Calculated properties

At the r2SCAN on r2SCAN+rVV10 geometries level, the reaction Si-O + H2S → Si-SH + H-O of one molecule with one Si-O bond in Si30C10O55H30 model of organosilicate glass (SiCOH) with a methyl-to-silicon ratio of 1:3 (attack on Si bonded to 4 O, cleaving one typical 1.6 Å bond to O that bridges 2 Si at 145°) (remark: not checked against measurements; the glass is a bond-switching model) shows an energy of the molecule beside the bond before it reacts (relative to the free gas and the empty glass) of -0.08 eV.
According to r2SCAN on r2SCAN+rVV10 geometries, the reaction Si-C + CH3OH → Si-OCH3 + H-C of one molecule with one Si-C bond in a-SiOCN (11 at.% H, Si40O40N18C10H14 supercell) (single typical site: bond length 1.84 Å, Si under attack with 1 O and 3 C neighbors, departing C with 2 H and 2 Si neighbors and angles to the bond of 105°, 109° and 114°) (remark: not checked against measurements; the glass is a bond-switching model) has an energy of the molecule beside the bond before it reacts (relative to the free gas and the empty glass) of -0.45 eV.
At the rev-vdW-DF2 on r2SCAN+rVV10 geometries level, the reaction Ge-S + HCl → Ge-Cl + H-S of one molecule with one Ge-S bond in GeS2 with an amorphous structure (for one 2.34 Å Ge–S bond chosen for its low-energy transition state, attacked Ge coordinated by 2 S, leaving S by 2 Ge, Ge–S–Ge angle 83°) (remark: not checked against measurements; a learned potential made the glass) shows an energy of the molecule beside the bond before it reacts (relative to the free gas and the empty glass) of -0.10 eV.
According to r2SCAN on r2SCAN+rVV10 geometries, the reaction Si-O + HBr → Si-Br + H-O of one molecule with one Si-O bond in La2Si2O7 with an amorphous structure (attack on Si bonded to 4 O, cleaving one typical 1.66 Å bond to O that bridges 2 Si at 118°) (remark: not checked against measurements; a learned potential made the glass; other bonds change too; the search is unsure in glasses with a metal) has an energy of the molecule beside the bond before it reacts (relative to the free gas and the empty glass) of 2.31 eV.
At the rev-vdW-DF2 on r2SCAN+rVV10 geometries level, the reaction Si-O + NH3 → Si-NH2 + H-O of one molecule with one Si-O bond in amorphous HfSiO4 (at one 1.59 Å bond picked as typical, with the attacked Si bonded to 4 O, and the leaving O to 1 Si and 1 Hf at an angle of 157° to the bond) (remark: not checked against measurements; a learned potential made the glass; other bonds change too; the search is unsure in glasses with a metal) shows an energy of the molecule beside the bond before it reacts (relative to the free gas and the empty glass) of -1.50 eV.
According to PBE0-D3(BJ) on r2SCAN+rVV10 geometries, the reaction Si-O + HBr → Si-Br + H-O of one molecule with one Si-O bond in amorphous SiO2 network averaging 1/6 OH group per Si atom (model stoichiometry Si36O75H6) (attack on Si bonded to 4 O, cleaving one typical 1.61 Å bond to O that bridges 2 Si at 170°) (remark: not checked against measurements; the glass is a bond-switching model) has an energy of the molecule beside the bond before it reacts (relative to the free gas and the empty glass) of -0.23 eV.
At the PBE0-D3(BJ) on r2SCAN+rVV10 geometries level, the reaction Si-CH3 + H2S → Si-SH + CH4 of one molecule with one Si-CH3 bond in hydrogenated amorphous SiC with 42 atomic percent hydrogen (simulated as Si40C44H60) (one representative site: d(Si–C) = 1.89 Å, attacked Si neighbors 4 C, leaving C neighbors 3 H + 1 Si, ∠Si–C–X = 111°, 111°, 112° from this bond) (remark: not checked against measurements; the glass is a bond-switching model) shows an energy of the molecule beside the bond before it reacts (relative to the free gas and the empty glass) of 0.62 eV.
According to r2SCAN on r2SCAN+rVV10 geometries, the reaction Ge-Se + HCl → Ge-Cl + H-Se of one molecule with one Ge-Se bond in GeSe2 with an amorphous structure (for one 2.5 Å Ge–Se bond chosen for its low-energy transition state, attacked Ge coordinated by 3 Se, leaving Se by 2 Ge, Ge–Se–Ge angle 93°) (remark: not checked against measurements; a learned potential made the glass) has an energy of the molecule beside the bond before it reacts (relative to the free gas and the empty glass) of -0.18 eV.
According to r2SCAN on r2SCAN+rVV10 geometries, the reaction Si-O + CH3OH → Si-OCH3 + H-O of one molecule with one Si-O bond in hydrogen-free a-SiOC containing 9 at.% carbon (Si42C10O64 cell) (for one 1.67 Å Si–O bond chosen for its low-energy transition state, attacked Si coordinated by 4 O, leaving O by 2 Si, Si–O–Si angle 133°) (remark: not checked against measurements; the glass is a bond-switching model; other bonds change too) has an energy of the molecule beside the bond before it reacts (relative to the free gas and the empty glass) of -0.66 eV.
At the r2SCAN on r2SCAN+rVV10 geometries level, the reaction Na-O + NH3 → Na-NH2 + H-O of one molecule with one Na-O bond in Na2Si2O5 with an amorphous structure (one representative site: d(Na–O) = 2.24 Å, attacked Na neighbors 5 O, leaving O neighbors 1 Si + 3 Na, ∠Na–O–X = 86°, 116°, 120° from this bond) (remark: not checked against measurements; a learned potential made the glass; other bonds change too; the search is unsure in glasses with a metal; includes a lasting rearrangement of the glass) shows an energy of the molecule beside the bond before it reacts (relative to the free gas and the empty glass) of 0.31 eV.
According to r2SCAN+rVV10, the reaction Si-CH3 + H2S → Si-SH + CH4 of one molecule with one Si-CH3 bond in porous organosilicate glass (SiCOH) with two methyl groups to three Si (modelled as Si27C18O45H54) (at one 1.84 Å bond picked for a low transition state, with the attacked Si bonded to 3 O and 1 C, and the leaving C to 3 H and 1 Si at angles of 111°, 111° and 112° to the bond) (remark: not checked against measurements; the glass is a bond-switching model) has an energy of the molecule beside the bond before it reacts (relative to the free gas and the empty glass) of -0.33 eV.
At the r2SCAN+rVV10 level, the reaction P-O + H2S → P-SH + H-O of one molecule with one P-O bond in BPSG (Si28B6P4O75 model, Si:B:P = 14:3:2) (one scissile bond (1.58 Å, chosen for a low TS), attacked P center bound to 4 O, leaving-group O to 1 P and 1 Si at 131° to the scissile bond) (remark: not checked against measurements; the glass is a bond-switching model) shows an energy of the molecule beside the bond before it reacts (relative to the free gas and the empty glass) of -0.50 eV.
According to rev-vdW-DF2 on r2SCAN+rVV10 geometries, the reaction Ge-Ge + H2 → Ge-H + H-Ge of one molecule with one Ge-Ge bond in GeSe with an amorphous structure (at one 2.5 Å bond picked for a low product, with the attacked Ge bonded to 3 Se and 1 Ge, and the leaving Ge to 4 Ge at angles of 82°, 107° and 112° to the bond) (remark: not checked against measurements; a learned potential made the glass) has an energy of the molecule beside the bond before it reacts (relative to the free gas and the empty glass) of 0.39 eV.
At the r2SCAN+rVV10 level, the reaction Nb-O + NH3 → Nb-NH2 + H-O of one molecule with one Nb-O bond in amorphous Nb2O5 (at one 2.05 Å bond picked as typical, with the attacked Nb bonded to 7 O, and the leaving O to 2 Nb at an angle of 110° to the bond) (remark: not checked against measurements; a learned potential made the glass; other bonds change too; the search is unsure in glasses with a metal) shows an energy of the molecule beside the bond before it reacts (relative to the free gas and the empty glass) of -0.72 eV.
According to r2SCAN+rVV10, the reaction Zr-O + HBr → Zr-Br + H-O of one molecule with one Zr-O bond in amorphous ZrO2 (at one 2.18 Å bond picked as typical, with the attacked Zr bonded to 7 O, and the leaving O to 3 Zr at angles of 102° and 103° to the bond) (remark: not checked against measurements; a learned potential made the glass; other bonds change too; the search is unsure in glasses with a metal) has an energy of the molecule beside the bond before it reacts (relative to the free gas and the empty glass) of 4.07 eV.
According to rev-vdW-DF2 on r2SCAN+rVV10 geometries, the reaction Al-O + NH3 → Al-NH2 + H-O of one molecule with one Al-O bond in amorphous LaAlO3 (at one 1.78 Å bond picked for a low transition state, with the attacked Al bonded to 4 O, and the leaving O to 2 Al and 2 La at angles of 99°, 109° and 136° to the bond) (remark: not checked against measurements; a learned potential made the glass; other bonds change too; the search is unsure in glasses with a metal; includes a lasting rearrangement of the glass) has an energy of the molecule beside the bond before it reacts (relative to the free gas and the empty glass) of 0.33 eV.
According to PBE0-D3(BJ) on r2SCAN+rVV10 geometries, the reaction Si-Si + H2S → Si-SH + H-Si of one molecule with one Si-Si bond in amorphous hydrogenated silicon with 10 at.% hydrogen content (simulated as H12Si108) (one bond picked for low ETS, r = 2.39 Å, attacked Si coordination: 4 Si, leaving Si coordination: 4 Si at 94°/120°/124° to the bond) (remark: not checked against measurements; a learned potential made the glass; some cells of the glass have a lower form) has an energy of the molecule beside the bond before it reacts (relative to the free gas and the empty glass) of -0.25 eV.
According to r2SCAN+rVV10, the reaction Sr-O + H2 → Sr-H + H-O of one molecule with one Sr-O bond in amorphous SrTiO3 (at one 2.54 Å bond picked for a low transition state, with the attacked Sr bonded to 7 O, and the leaving O to 1 Ti and 3 Sr at angles of 100°, 104° and 146° to the bond) (remark: not checked against measurements; a learned potential made the glass; other bonds change too; the search is unsure in glasses with a metal) has an energy of the molecule beside the bond before it reacts (relative to the free gas and the empty glass) of 0.03 eV.
According to r2SCAN+rVV10, the reaction Si-O + NH3 → Si-NH2 + H-O of one molecule with one Si-O bond in SiOₓ (amorphous, x = 1.5, cell formula Si44O66) (single representative bond, d(Si–O) = 1.62 Å, ∠Si–O–Si = 150°, attacked Si bonded to 3 O + 1 Si, leaving O to 2 Si) (remark: not checked against measurements; the glass is a bond-switching model) has an energy of the molecule beside the bond before it reacts (relative to the free gas and the empty glass) of -0.54 eV.
At the r2SCAN on r2SCAN+rVV10 geometries level, the reaction Hf-O + NH3 → Hf-NH2 + H-O of one molecule with one Hf-O bond in HfAl2O5 with an amorphous structure (for one 2 Å Hf–O linkage taken as typical, its attacked Hf having 7 bonds to O and its outgoing O having 1 to Al and 2 to Hf, at 103° and 121° to the linkage) (remark: not checked against measurements; a learned potential made the glass; the search is unsure in glasses with a metal) shows an energy of the molecule beside the bond before it reacts (relative to the free gas and the empty glass) of 1.00 eV.
At the PBE0-D3(BJ) on r2SCAN+rVV10 geometries level, the reaction Si-O + H2S → Si-SH + H-O of one molecule with one Si-O bond in 7 at.% F-doped silica glass (SiOF) modeled as Si36F8O68 (one bond picked for low TS energy, r = 1.62 Å, attacked Si coordination: 1 F + 3 O, leaving O coordination: 2 Si, angle at leaving atom: 122°) (remark: not checked against measurements; the glass is a bond-switching model) shows an energy of the molecule beside the bond before it reacts (relative to the free gas and the empty glass) of -0.05 eV.
At the r2SCAN+rVV10 level, the reaction Si-O + CH3OH → Si-OCH3 + H-O of one molecule with one Si-O bond in Si2N2O with an amorphous structure (single reaction site chosen for low ETS and low E_product, 1.63 Å bond, first shell of attacked Si: 3 O and 1 N, of leaving O: 2 Si, θ(Si–O–Si) = 120°) (remark: not checked against measurements; a learned potential made the glass) shows an energy of the molecule beside the bond before it reacts (relative to the free gas and the empty glass) of -0.70 eV.
At the r2SCAN+rVV10 level, the reaction Si-O + H2 → Si-H + H-O of one molecule with one Si-O bond in amorphous MgSiO3 (at one 1.68 Å bond picked as typical, with the attacked Si bonded to 4 O, and the leaving O to 2 Si and 1 Mg at angles of 90° and 154° to the bond) (remark: not checked against measurements; a learned potential made the glass; the search is unsure in glasses with a metal) shows an energy of the molecule beside the bond before it reacts (relative to the free gas and the empty glass) of -0.08 eV.
According to r2SCAN+rVV10, the reaction Si-O + HCl → Si-Cl + H-O of one molecule with one Si-O bond in densified SiO2 glass (attack on Si bonded to 4 O, cleaving one typical 1.63 Å bond to O that bridges 2 Si at 124°) (remark: not checked against measurements; the glass is a bond-switching model) has an energy of the molecule beside the bond before it reacts (relative to the free gas and the empty glass) of 1.32 eV.
At the r2SCAN+rVV10 level, the reaction Zn-O + NH3 → Zn-NH2 + H-O of one molecule with one Zn-O bond in InGaZnO4 with an amorphous structure (at one 1.97 Å bond picked for a low transition state, with the attacked Zn bonded to 5 O, and the leaving O to 2 Zn, 1 Ga and 1 In at angles of 91°, 104° and 148° to the bond) (remark: not checked against measurements; a learned potential made the glass; other bonds change too; the search is unsure in glasses with a metal; includes a lasting rearrangement of the glass) shows an energy of the molecule beside the bond before it reacts (relative to the free gas and the empty glass) of -0.72 eV.
According to PBE0-D3(BJ) on r2SCAN+rVV10 geometries, the reaction Si-C + HBr → Si-Br + H-C of one molecule with one Si-C bond in hybrid organosilica glass (SiCOH) with CH2 substituted for one in four bridging oxygens (simulation cell Si32C16O48H32) (single typical site: bond length 1.85 Å, Si under attack with 2 O and 2 C neighbors, departing C with 2 H and 2 Si neighbors and angles to the bond of 109°, 109° and 110°) (remark: not checked against measurements; the glass is a bond-switching model) has an energy of the molecule beside the bond before it reacts (relative to the free gas and the empty glass) of 0.20 eV.
According to PBE0-D3(BJ) on r2SCAN+rVV10 geometries, the reaction Si-O + H2 → Si-H + H-O of one molecule with one Si-O bond in amorphous ZrSiO4 (at one 1.67 Å bond picked as typical, with the attacked Si bonded to 4 O, and the leaving O to 1 Si and 2 Zr at angles of 126° and 129° to the bond) (remark: not checked against measurements; a learned potential made the glass; the search is unsure in glasses with a metal) has an energy of the molecule beside the bond before it reacts (relative to the free gas and the empty glass) of 0.06 eV.
At the r2SCAN+rVV10 level, the reaction Si-O + HBr → Si-Br + H-O of one molecule with one Si-O bond in Si4O5N2 with an amorphous structure (single typical site: bond length 1.66 Å, Si under attack with 3 O and 1 N neighbors, departing O with 2 Si neighbors and a bond angle of 93°) (remark: not checked against measurements; a learned potential made the glass) shows an energy of the molecule beside the bond before it reacts (relative to the free gas and the empty glass) of 1.36 eV.
According to r2SCAN+rVV10, the reaction Si-O + NH3 → Si-NH2 + H-O of one molecule with one Si-O bond in Y2Si2O7 with an amorphous structure (attack on Si bonded to 4 O, cleaving one typical 1.67 Å bond to O that bridges 2 Si at 123°) (remark: not checked against measurements; a learned potential made the glass; other bonds change too; the search is unsure in glasses with a metal) has an energy of the molecule beside the bond before it reacts (relative to the free gas and the empty glass) of 2.06 eV.
At the PBE0-D3(BJ) on r2SCAN+rVV10 geometries level, the reaction In-O + NH3 → In-NH2 + H-O of one molecule with one In-O bond in In2O3 with an amorphous structure (one typical site with d(In–O) = 2.24 Å, CN(attacked In) = 6 O, CN(leaving O) = 4 In, ∠In–O–In = 99°, 100° and 103° to this bond) (remark: not checked against measurements; a learned potential made the glass; other bonds change too; the search is unsure in glasses with a metal; includes a lasting rearrangement of the glass) shows an energy of the molecule beside the bond before it reacts (relative to the free gas and the empty glass) of 2.01 eV.
At the rev-vdW-DF2 on r2SCAN+rVV10 geometries level, the reaction As-Se + H2 → As-H + H-Se of one molecule with one As-Se bond in amorphous As2Se3 (at one 2.44 Å bond picked for a low transition state, with the attacked As bonded to 3 Se, and the leaving Se to 2 As at an angle of 84° to the bond) (remark: not checked against measurements; a learned potential made the glass) shows an energy of the molecule beside the bond before it reacts (relative to the free gas and the empty glass) of 0.25 eV.
At the PBE0-D3(BJ) on r2SCAN+rVV10 geometries level, the reaction Si-Si + HCl → Si-Cl + H-Si of one molecule with one Si-Si bond in SiOₓ (amorphous, x = 1.75, cell formula Si40O70) (local geometry of one site picked for a low-lying saddle point: 2.35 Å bond from the attacked Si (bound to 3 O, 1 Si) to the leaving Si (bound to 3 O, 1 Si, angles to the bond 105°, 112° and 116°)) (remark: not checked against measurements; the glass is a bond-switching model) shows an energy of the molecule beside the bond before it reacts (relative to the free gas and the empty glass) of -0.45 eV.